## one added water molecule (whole or as two hydroxyls) in amorphous Ga-Zn oxide (Ga:Zn = 1:5), at a site beside a void where it rests at charge 0 as two hydroxyls, with O bonded to Ga at 1.83 Å, Zn at 1.89 Å, and O bonded to Zn at 1.97 Å, Zn at 2.07 Å, Fermi level at the conduction band minimum, against water vapour
DD-PBE0 results
remark: a learned potential made the glass; not checked against measurements, and a related check on crystals missed; without dispersion; one site in one model; includes a lasting rearrangement of the glass
E^f (q = 0): -0.76 eV

## F interstitial in amorphous In-Zn-O (In:Zn = 1:5), averaged over sites, E_F = CBM, ½F2 reference
HISS results
remark: a learned potential made the glass; not checked against measurements
E^f (q = -1): -3.76 eV

## atomic H adsorbed on Al-terminated θ-CuAl2(001) precovered with 2.7 (Cp) per nm², surface cell area 1.83 nm²
RPBE//rev-vdW-DF2 results
remark: the same calculation in rev-vdW-DF2 missed its lab check on clean surfaces
formation energy relative to H2(g): 0.13 eV

## Ni(CH2CHCH)Cp adsorbed on Ni(111)
RPBE//rev-vdW-DF2 results
remark: the same calculation in rev-vdW-DF2 missed its lab check
E_form (ref. Ni(s), CH4(g), H2(g)): 10.36 eV

## surface-bound SiBr on silicon-terminated TaSi2(10-12)
r2SCAN+rVV10//rev-vdW-DF2 results
remark: the same calculation in rev-vdW-DF2 missed its lab check
formation energy E_f with respect to gaseous SiH4, HBr and H2: -1.67 eV

## MoH2(cyclo[CCHCHCHCH])Cp adsorbed on Mo(111)
optB88-vdW//rev-vdW-DF2 results
remark: the same calculation in rev-vdW-DF2 missed its lab check
E_form (ref. Mo(s), CH4(g), H2(g)): 6.93 eV

## N_O defect in a-In-Ga-O (In/Ga = 3/1), oxygen position formerly bound to gallium (1.93 Å) and indium (2.14, 2.16, 2.27 Å), electron chemical potential at the CBM, atomic references ½N2 and ½O2
DD-PBE0 results
remark: a learned potential made the glass; not checked against measurements, and a related check on crystals missed; one site in one model
E^f (q = +1): 5.25 eV
E^f (q = -1): 3.40 eV

## C2 on Rh(111)
RPBE//rev-vdW-DF2 results
remark: the same calculation in rev-vdW-DF2 missed its lab check
formation energy referenced to gas-phase CH4 and H2: 4.17 eV